DFT results

Task: estimate the r²SCAN result for TaN (P-6m2) (WC-type structure, in compression along [2-1-10], other stresses relaxed) (remark: past the first instability in r2SCAN).
Answer: Ta-N bond length (most elongated or least shortened bond) under a compressive strain of 22% 2.287 Å, Ta-N bond length (most elongated or least shortened bond) under a compressive strain of 22.8% 2.292 Å, Ta-N bond length (most elongated or least shortened bond) under a compressive strain of 23.4% 2.284 Å, Ta-N bond length (most elongated or least shortened bond) under a compressive strain of 24% 2.277 Å and Ta-N bond length (most elongated or least shortened bond) under a compressive strain of 26% 2.317 Å